DFT results

[SOGGA11] W2P3 (C2/m), As substituting for P (site 1 of 3), 1-in-18 replacement: mean density of states in a window of roughly ±0.4 eV centred on EF = 0.352 states/eV per atom
[r2SCAN meta-GGA] (0 0 1)-oriented ordered PbS0.25Se0.75 surface (P21/m), 12.1 Å thin film: specific surface energy = 0.19 J/m2
[HSE06 hybrid DFT] Nb2PdAl3 (P63/mmc), Hf substituting for Nb, 1-in-12 replacement: mean density of states in a window of roughly ±0.4 eV centred on EF = 0.315 states/eV per atom
[WC] Y2NiSi2 (C2/m) (remark: doubtful: it includes the strain energy of another functional's geometry): enthalpy of formation = -0.90 eV per atom
[r2SCAN meta-GGA] Y4ScSiTe5 (C2/m): cell volume per atom = 30.2 Å3/atom
[r2SCAN+rVV10+SOC] HfSSe (Cm), 2D sheet, 1 monolayer (remark: doubtful: it includes the strain energy of another functional's geometry): enthalpy of formation = -1.64 eV per atom
[MACE-MPA-0 (machine-learned potential)] Co2Pt3Cu3 (R3m): bulk modulus B = 188 GPa
[r2SCAN+SOC] Ba2Au3Ga4Ge (P-4m2), neutral Ge on the Au site (4-fold site), 30-site supercell: mean density of states in a window of roughly ±0.4 eV centred on EF = 0.435 states/eV per atom
[r2SCAN meta-GGA] Mg3Pd12Ag (P4/mmm), neutral H interstitial defect, 32-site supercell: greatest distance moved by any host atom = 0.034 Å
[DFT-LDA] YCoSi (P4/nmm): mean density of states in a window of roughly ±0.2 eV centred on EF = 0.789 states/eV per atom
[DFT (PBEsol)] (1 0 0)-oriented Sc2Cr2CSi2 surface (C2/m), 8.5 Å thin film: net magnetic moment μ = 0.41 μB per atom
[HISS] Ni3AuO (Pm-3m): mean density of states in a window of roughly ±0.4 eV centred on EF = 0.379 states/eV per atom
[r2SCAN meta-GGA] RuNi2Al3 (P-3m1), neutral Al on the Ru site, 36-site supercell: mean density of states in a window of roughly ±0.4 eV centred on EF = 0.444 states/eV per atom
[DFT (PBEsol)] In4Al3AsSb6 (Cm), neutral In vacancy (site 2 of 4), 42-atom cell: calculated ε(lowest unoccupied) − ε(highest occupied) = 0.000 eV
[r2SCAN meta-GGA] Y5Sb3 (P63/mcm), neutral Y vacancy (8-fold site), 32-site supercell: average outward relaxation of the first-neighbor shell around the defect = -0.037 Å, greatest distance moved by any host atom = 0.204 Å
[r2SCAN+rVV10] PtCoO2 delafossite, Lu substituting for Pt, 1-in-7 replacement: mean density of states in a window of roughly ±0.4 eV centred on EF = 0.229 states/eV per atom
[r2SCAN meta-GGA] BaScAs (P4/nmm): mean density of states in a window of roughly ±0.2 eV centred on EF = 0.830 states/eV per atom
[r2SCAN+SOC] (0 1 0)-oriented Ag3SeF2 surface (Immm), 10.3 Å thin film: specific surface energy = 0.34 J/m2
[r2SCAN meta-GGA] BaGaAl (P4/nmm), neutral Ga vacancy, 24-site supercell: calculated ε(lowest unoccupied) − ε(highest occupied) = 0.000 eV
[MVS] (0 0 1)-oriented YAu3 surface (Pmmn), 10.2 Å thin film: workfunction = 3.79 eV
[r2SCAN meta-GGA] (1 0 0)-oriented Ti3TaW4 surface (Cmm2), 6.3 Å thin film: mean density of states in a window of roughly ±0.2 eV centred on EF = 1.248 states/eV per atom
[r2SCAN meta-GGA] LaYPd5Ga2 (P4/mmm), Si substituting for Ga, 1-in-8 replacement: ΔE_sub = -0.43 eV
[HSE06 hybrid DFT] iron(II) tantalate (FeTa2O6) (C2/m), (0 1 0)-oriented surface, 5.6 Å thin film: net magnetic moment μ = 0.44 μB per atom
[N12] hexagonal germanium dioxide, P substituting for Ge, 1-in-9 replacement: calculated maximum gap around the Fermi energy = 3.495 eV, calculated ε(lowest unoccupied) − ε(highest occupied) = 0.000 eV; vs measured: undoped GeO2 (hexagonal, quartz type, P3121): band gap 6.6 eV